{"compound": "PdAu2Zn2", "space_group": "R-3m", "system": "under biaxial strain of -0.5% in the (0001) plane", "method": "DFT (LDA)", "density of states N(E) averaged over approximately E_F ± 0.2 eV [states/eV per atom]": 0.220}
{"compound": "Ru2GaAl", "space_group": "Fm-3m", "method": "HISS", "computed band-gap energy [eV]": 0.00}
{"compound": "CsNa2Au3Bi2", "space_group": "R-3m", "method": "optPBE-vdW", "remark": "doubtful: it relaxed to a cell whose proportions differ from the given one's by over 8%", "compression modulus [GPa]": 19}
{"compound": "LaPdAuZn", "space_group": "R3m", "method": "MS2", "computed band-gap energy [eV]": 0.00}
{"compound": "SrCaBi4O8", "space_group": "Cm", "method": "rVV10", "conduction-band effective mass [m_0]": 0.46}
{"compound": "HfPt2Ag", "space_group": "P4/mmm", "method": "hybrid DFT (HSE06)", "volume [Å³ per atom]": 17.0}
{"compound": "In2Ga4NP4As", "space_group": "P1", "system": "under biaxial strain of -1% in the (100) plane", "method": "hybrid DFT (HSE06)", "computed band-gap energy [eV]": 1.11}
{"compound": "Ti3Mo3PdAl", "space_group": "R3", "method": "PET-MAD-S 1.6 (machine-learned potential)", "modulus of rigidity (Hill average) [GPa]": 83.77, "Young's modulus E in the Hill approximation [GPa]": 216.0, "C11 [GPa]": 281.1, "C12 [GPa]": 112.3, "C13 [GPa]": 121.7, "C33 [GPa]": 265.6}
{"compound": "Sc3In2N5", "space_group": "Immm", "method": "DFT (r2SCAN)", "hole effective mass (harmonic mean over directions) [m_0]": 0.459, "modulus of rigidity (Hill average) [GPa]": 127.3, "Young's modulus E in the Hill approximation [GPa]": 315.5, "Poisson's ratio (Hill)": 0.239, "polycrystalline longitudinal elastic wave velocity v_l [km s⁻¹]": 7.845}
{"compound": "Li2Ag2SeTe", "space_group": "P-6m2", "method": "DFT (PBEsol)", "computed band-gap energy [eV]": 0.00}
{"compound": "BaInAl", "space_group": "I4/mmm", "method": "hybrid DFT (HSE06)", "computed band-gap energy [eV]": 0.00}
{"compound": "Sc2ZrInN", "space_group": "P4/mmm", "method": "MACE-MPA-0 (machine-learned potential)", "Γ-point frequency of the computational cell's topmost phonon branch [cm^-1]": 400.9}